First-principles data

| Crystal | Symmetry | System | Theory | Electron affinity (EA) [eV] |
|---|---|---|---|---|
| BiCaO₃ | P2₁/c, monoclinic | (010)-oriented surface, 6.0 Å thick film | HISS | 3.97 |
| In3GaP3Sb | Amm2 | (010) surface, 8.4 Å film | DFT (PBEsol) | 4.24 |